r²SCAN+rVV10 predicts that SF4 on unpassivated C54-TiSi2(001) (coverage 0.64 per nm², reacted: split into S (on Si and Ti), 3 × F (on Ti) and F (on Si and Ti), 4 S-F bonds opened) (remark: the thin slab distorts; the surface is metastable, as it has a lower form) has an adsorption energy contribution from nonlocal vdW correlation of -0.29 eV. r²SCAN+rVV10 predicts that SF6/TiN(100), clean surface (coverage 0.86 per nm², reacted: split into SF2 (unbound) and 4 × F (on Ti), 4 S-F bonds opened) has an adsorption energy contribution from nonlocal vdW correlation of -0.21 eV.